Calculated properties

Formula	Case	Functional	Remark	Theoretical mean energy of the second-lowest impurity band in the gap (above the valence band edge) [eV]	Theoretical bottom of the second-lowest impurity band in the gap (above the valence band edge) [eV]	Theoretical top of the second-lowest impurity band in the gap (above the valence band edge) [eV]	Filling of the second-lowest impurity band in the gap [%]	Share on Bi of the second-lowest impurity band in the gap [%]	Share on Bi's neighbors of the second-lowest impurity band in the gap [%]
3C-SiC (F-43m) with Bi on 3.12% of the C sites (1.5×10²¹ cm⁻³)	periodic array of neutral dopants, at the undoped r2SCAN lattice, no spin-orbit coupling	TASK on r²SCAN geometries	not checked against measurements; the valence band edge is ill-defined	0.44	0.26	0.65	100	28	13